First-principles data

Calculations on WOF₃ on Si-terminated tetragonal WSi₂(112) with 12.9 preadsorbed O atoms per nm² (periodic surface cell of 1.24 square nanometres) with rev-vdW-DF2 (remark: the surface itself rearranges; the layer rearranges into a higher form than its reference, and a lower one may exist; may include a further rebuilding of the surface) yield a Bader charge on the adsorbate (net) of -2.53 e, a ΔWF on adsorption of 0.31 eV and a highest harmonic wavenumber of the adsorbate of 724 cm-1.
With rev-vdW-DF2, we obtain for atomic I adsorbed on Si-terminated C54-TiSi2(111) precovered with 4.4 CH3CH(CH3)O per nm² (1.36 nm² cell) (remark: the surface itself rearranges; the layer rearranges into a higher form than its reference, and a lower one may exist; the layer has a lower arrangement that the search missed; the search may have missed a lower arrangement of the layer) a Bader charge on the adsorbate (net) of -0.43 e, a ΔWF on adsorption of 0.16 eV and a highest harmonic wavenumber of the adsorbate of 95 cm-1.
Calculations on SiHCl3 adsorbed on bare β-Si3N4(0001) (coverage 0.67 per nm², intact) with r2SCAN+rVV10 (remark: the surface is metastable, as it has a lower form; at best metastable, as a reacted form is lower in r2SCAN+rVV10) yield a Bader charge on the adsorbate (net, positive for electron loss) of 0.00 e and a vacuum-level change caused by the adsorbate of -0.68 eV.
With rev-vdW-DF2, we obtain for atomic Cl adsorbed on Al/Rh-terminated RhAl(110) precovered with 4.9 AlCl per nm² (1.01 nm² cell) (remark: an adsorbed state may be short-lived) a Bader charge on the adsorbate (net) of -0.70 e, a ΔWF on adsorption of -0.67 eV and a highest harmonic wavenumber of the adsorbate of 217 cm-1.
Calculations on Ni(iPr-amd)2 adsorbed on Al/Ni-terminated NiAl(110) precovered with 1.8 CH3CH(CH2)CH3 per nm² (1.64 nm² cell, iPr-amd: N,N'-diisopropylacetamidinate) with rev-vdW-DF2 yield a Bader charge on the adsorbate (net) of -0.81 e, a ΔWF on adsorption of -0.81 eV and a highest harmonic wavenumber of the adsorbate of 3059 cm-1.
With rev-vdW-DF2, we obtain for TiBr4 adsorbed on Al-terminated Al3Ti(110) precovered with 17.1 Al per nm² (1.4 nm² cell) a Bader charge on the adsorbate (net) of -0.57 e, a ΔWF on adsorption of 0.37 eV and a highest harmonic wavenumber of the adsorbate of 370 cm-1.
Calculations on Ni(iPr-amd) adsorbed on Al-terminated Ni2Al3(10-11) (iPr-amd: N,N'-diisopropylacetamidinate) with rev-vdW-DF2 yield a Bader charge on the adsorbate (net) of -2.56 e, a Δφ on adsorption at 1.93 nm² per adsorbate of -0.63 eV and a highest harmonic wavenumber of the adsorbate of 3110 cm-1.
Calculations on Ru(EtCp)2 adsorbed on bare In0.5Ga0.5As(110) (coverage 0.51 per nm², intact) with r2SCAN+rVV10 (remark: the alloy is an ordered stand-in) yield a Bader charge on the adsorbate (net, positive for electron loss) of 0.01 e and a vacuum-level change caused by the adsorbate of -0.49 eV.